{"compound": "otherwise saturated H/Si(001)-(2×1) surface", "system": "reaction Ga(CH3)2* + H* → GaCH3* + CH4(g) (elimination from an adsorbed fragment; the group's CH3 leaves with the other site's H) at the two atoms of one dimer (Ge-Ga(CH3)2 and Ge-H), 2.36 nm² cell", "method": "r2SCAN+rVV10", "remark": "not checked against measurements", "reaction energy (to the separated products) [eV]": 0.61, "reaction energy (to the adsorbed products, before desorption) [eV]": 0.42, "desorption energy of the gaseous product [eV]": 0.19}
{"compound": "isolated Hf atom adsorbed at the B-type ledge of Pt(111) (triangular microfacet geometry)", "method": "PBEsol", "remark": "the same calculation in r2SCAN+rVV10 missed its lab check on barriers; the adatom is metastable, as it's lower once it enters or rearranges the surface", "hopping barrier on the upper terrace [eV]": 0.186, "hopping barrier along the step's foot [eV]": 0.655, "barrier for descending the step by a hop, from its upper edge [eV]": 0.761, "Ehrlich-Schwoebel barrier by a hop (descent saddle less terrace saddle) [eV]": 0.940, "barrier for descending the step by exchange, from its upper edge [eV]": 0.078, "Ehrlich-Schwoebel barrier by exchange (descent saddle less terrace saddle) [eV]": 0.257}
{"compound": "bare C54-TiSi2(001)", "system": "C atom (bonded to 3 H and N; C-N 1.47 Å; one of 4 alike) of intact adsorbed Sn(NMe2)4, coverage 0.64 per nm²", "method": "r2SCAN on r2SCAN+rVV10 geometries", "remark": "the thin slab distorts; the surface is metastable, as it has a lower form; partly dissociated, with a bond stretched by over 18%; at best metastable, as a reacted form is lower", "Bader charge of C (ground state) [e]": 0.32, "Bader charge of C (with the core hole, counting its charge) [e]": -0.80, "adsorbate's gain of Bader electrons with the core hole (which overstates the charge transfer)": 0.50, "range of the initial-state C 1s shifts over the like atoms (highest less lowest) [eV]": 0.08}
{"compound": "germanium", "system": "substitutional C neighboring substitutional C, net spin 1 μB at charge -1 and 0 μB at charge -2", "method": "r2SCAN", "remark": "the spin is unsure; the pair isn't bound at some charges; one charge would lose its carrier to a band; such values missed their lab check", "relaxation energy (charge -1, from the geometry of charge -2) [eV]": 0.08, "Huang Rhys factor (charge -1, from the geometry of charge -2)": 3.9, "effective phonon energy (charge -1, along the -1/-2 configuration coordinate) [meV]": 21, "relaxation energy (charge -2, from the geometry of charge -1) [eV]": 0.09, "Huang Rhys factor (charge -2, from the geometry of charge -1)": 4.1, "effective phonon energy (charge -2, along the -1/-2 configuration coordinate) [meV]": 22}
{"compound": "aqueous Si-O scission with HF₂⁻ as the etching species (Si(GeH₃)₃-OH cluster for SiGe)", "system": "3 further explicit waters, etchant at 1 mol/L, associative path", "method": "LC-ωPBE-D3(BJ)/SMD//B3LYP-D4", "remark": "this method missed its lab check", "Gibbs energy of the reactant complex relative to the separated reactants (25 °C) [kJ/mol]": 23.0, "Gibbs energy of the first transition state relative to the separated reactants (Si-F forms and 2 H transfers, 25 °C) [kJ/mol]": 52.4, "Gibbs energy of the intermediate relative to the separated reactants (adduct, 25 °C) [kJ/mol]": 45.4, "Gibbs energy of the product complex relative to the separated reactants (25 °C) [kJ/mol]": 13.1}
{"compound": "inward diffusion of H at the Al/Ru-terminated RuAl(110) surface", "system": "1.3 H atoms/nm², from its most stable site on the surface to that up to 2.15 Å deep", "method": "BEEF-vdW on rescaled rev-vdW-DF2 geometries", "remark": "not checked against measurements", "overall barrier (without zero-point energy) [eV]": 1.03}
{"compound": "an O vacancy with added 2 H near the interface of Al2SiO5 on GaN(0001)", "system": "0.8 Å into the amorphous Al2SiO5 from interface 1, the Ga face, (0001), of GaN against Al2SiO5", "method": "HSE06", "remark": "one site in one model", "net spin moment (charge state +2) [μB]": 0.00}
{"compound": "divanadium nitride", "space_group": "P-31m", "system": "vacancy-mediated migration of Ga, on V's site, paired with a vacancy of V", "method": "optB86b-vdW on r2SCAN geometries", "remark": "the same calculation in r2SCAN missed its lab check", "activation energy of diffusion at a fixed vacancy concentration [eV]": 2.36}
{"compound": "monoclinic gallia", "system": "Li-for-Ga substitution neighboring a N-for-O substitution, charge +2, spin 1/2, on the Ga site with 4 O at a mean 1.84 Å and the O site with 3 Ga at a mean 1.87 Å, about C1 symmetry, nucleus: Ga with 3 O at 1.80 to 1.86 Å and 1 N at 2.06 Å, 2.06 Å from the atom with the most spin", "method": "DD-PBE0 on HSE06 geometries", "quadrupole coupling eQVzz/h of ⁶⁹Ga [MHz]": 64.0, "net spin on the atom (in its Voronoi cell) [electrons]": 0.006}
{"compound": "TiN(100) clean surface", "system": "reaction SiH3(NiPr2) → SiH3* + NiPr2* (dissociative adsorption), 1.16 nm² cell", "method": "RPBE//r2SCAN+rVV10", "remark": "not checked against measurements; its electronic state is in doubt", "adsorption energy before reaction (negative if bound) [eV]": 0.35, "reaction energy (from the separated reactants to the product) [eV]": 1.67}
{"compound": "SiO2 on Si3N4", "system": "N atom (bonded to 1 H at 1.01 Å, 1 P at 1.70 Å and 1 Si at 1.73 Å; bonded to the added P; 0.5 Å into the amorphous Si3N4 from the interface) at a Si dangling bond (backed by three N) with P in place of the Si (charge 0; 2.1 Å into the amorphous Si3N4 from the interface) in a stack", "method": "HSE06 ΔSCF", "remark": "atoms' shifts narrowly missed their lab check; one small model of the interface", "core-level N 1s binding-energy shift (relative to the same atom without the defect) [eV]": 0.23}
{"compound": "monoclinic HfO2(010) between W(110) electrodes with 5.6 more O per nm²", "system": "W atom (bonded to 1 H at 1.90 Å, 1 O at 2.30 Å and 7 W at 2.63 to 3.12 Å; bonded to the added H; in the electrode's outer plane) at interstitial H (1.3 Å outside the electrode's outer plane) in a stack", "method": "PBEsol ΔSCF on r2SCAN geometries", "remark": "atoms' shifts narrowly missed their lab check; one small model of the interface", "core-level W 4f7/2 binding energy (from the Fermi level, calibrated to one measured line) [eV]": 31.16, "core-level W 4f binding-energy shift (relative to the mean line inside the electrode without the defect) [eV]": 0.02, "initial-state part of the W 4f shift (relative to the mean line inside the electrode without the defect) [eV]": 0.16, "final-state (screening) part of the W 4f shift (relative to the mean line inside the electrode without the defect) [eV]": -0.14}
{"compound": "amorphous ternary oxide containing gallium and zinc in a mole ratio of 5 to 1", "system": "O atom (bonded to 2 Ga and 1 Zn at 1.81 to 1.94 Å) (the higher in coupling of 2 such), defect-free, quenched sample 5", "method": "HSE06 on r2SCAN geometries", "remark": "such values missed their lab check; a learned potential made the glass", "quadrupole coupling C_Q of ¹⁷O [MHz]": 5.86}
{"compound": "wurtzite GaN", "space_group": "P63mc", "system": "interstitial W, charge +1, spin 1/2, about Cs symmetry, nucleus: Ga with 4 N at 1.93 to 1.96 Å, 4.01 Å from the atom with the most spin, mean of 2 alike", "method": "HSE06", "remark": "the isotropic part lacks core polarization", "principal ⁶⁹Ga hyperfine value (smallest in size) [MHz]": -6.99, "principal ⁶⁹Ga hyperfine value (middle in size) [MHz]": -9.01, "principal ⁶⁹Ga hyperfine value (largest in size) [MHz]": -9.87}
{"compound": "In₂SSe₂ quintuple layer of α-In₂Se₃ type (Se-In-Se-In-S from the top)", "system": "relaxed from a polar start, fourfold metal below and sixfold above", "method": "HSE06 on r2SCAN+rVV10 geometries", "remark": "not checked against measurements; another form is lower than the polar one", "valence band maximum relative to the vacuum above (at 0.26 of the way from Γ to M) [eV]": -6.867, "conduction band minimum relative to the vacuum above (at Γ) [eV]": -5.604}
{"compound": "α-quartz silicon dioxide", "space_group": "P3₂21", "system": "Hg-for-Si substitution, charge +1, spin 3/2, about C1 symmetry, nucleus: Hg with 2 O at 1.93 to 1.98 Å, part of the defect, 2.49 Å from the atom with the most spin", "method": "DD-PBE0 on HSE06 geometries", "remark": "a lower, rearranged state exists; the ground state is unsure", "net spin on the atom (in its Voronoi cell) [electrons]": 0.058}